Simulation summary

1. W3TiS5Se3 [P3m1, no. 156]: rev-vdW-DF2 density of states within about 0.4 eV of the Fermi level 0.198 states/eV per atom
2. Bi3SbS2Te4 [Cm], +2.25% shear strain between [100] and [010]: PET-OMat-S (machine-learned potential) (remark: doubtful: it relaxed to a cell whose proportions differ from the given one's by over 8%) energy relative to the unstrained cell -0.022 meV/atom, shear stress 0.009 GPa
3. Tl2TeCl6 [Fm-3m], +1% uniaxial strain along [001]: GW (G0W0@PBE) calculated smallest direct gap 3.651 eV
4. ordered Al1.5Ga0.5O3 [R3, no. 146]: LDA electron effective mass 0.40 electron masses
5. rock-salt MgS [Fm-3m, no. 225], -1.5% biaxial strain in the (001) plane: r2SCAN calculated band gap 3.44 eV
6. TiSiO4 [P-3m1, no. 164]: PBEsol+U hole mass (harmonic mean over directions) 1.201 m_e
7. ordered W0.5Mo0.5O3 [P4cc, no. 103], at 2.5 GPa: PBEsol calculated smallest direct gap 0.878 eV
8. Sr2TiSnO6 [P4/m, no. 83]: PW91 (remark: doubtful: it includes the strain energy of another functional's geometry) formation energy -2.75 eV per atom
9. ordered Hf0.5Zr0.5S2, nanosheet, +3% biaxial strain in its plane: PBE energy relative to the unstrained cell 18.01 meV/atom, mean in-plane stress, positive in tension 2.451 N/m
10. wurtzite SiGe [P63mc], +2.4% biaxial strain in the (0001) plane: r2SCAN lattice constant a 3.997 Å, lattice constant c 6.417 Å, density 3.768 g/cm³, mean distance to the nearest neighbour 2.421 Å, shortest distance from Si to its first shell of neighbours 2.421 Å, longest distance from Si to its first shell of neighbours 2.438 Å
11. HfPtSi [F-43m]: PBE hole mass (harmonic mean over directions) 0.420 m_e, shear modulus (Hill average) 64.77 GPa, Young's modulus (Hill average) 171.4 GPa, elastic constant C11 224.4 GPa, elastic constant C12 130.1 GPa
12. GeSi2N4 [Cc, no. 9], +0.5% biaxial strain in the (010) plane: PBE lattice constant a 6.634 Å, lattice constant b 9.395 Å, lattice constant c 5.769 Å, density 4.166 g/cm³, mean distance to the nearest neighbour 1.772 Å, shortest distance from Ge to its first shell of neighbours 1.847 Å
13. L12 Pt3Fe [Pm-3m, no. 221]: PBEsol (remark: not the ground state) density of states within about 0.2 eV of the Fermi level 1.143 states/eV per atom, mean Fermi velocity 2.971 10⁵ m/s, spin polarisation near the Fermi level -40.50 %, shear modulus (Hill average) 99.31 GPa, Young's modulus (Hill average) 264.3 GPa, elastic constant C11 358.3 GPa
14. TlAuP2 [R3m, no. 160]: PBE+D4 (remark: without LO-TO splitting) highest zone-center phonon 289 cm⁻¹
15. Fe [I4/mmm, no. 139]: rSCAN density of states within about 0.4 eV of the Fermi level 1.078 states/eV per atom, largest spin moment on one atom 2.531 μB; vs observed: Fe (γ (fcc), Fm-3m): ordered moment 0.7 μB (for Fe, approximate, metastable γ-Fe at low temperature)
16. CsCl-type TlI [Pm-3m, no. 221]: PBEsol density 7.810 g/cm³, mean distance to the nearest neighbour 3.577 Å, lattice constant a 4.130 Å, mean distance from the I site to its 8 nearest neighbours 3.577 Å; vs observed: density 7.45 g/cm³ (cubic, calculated from unit cell), a = 4.21 Å (CsCl type)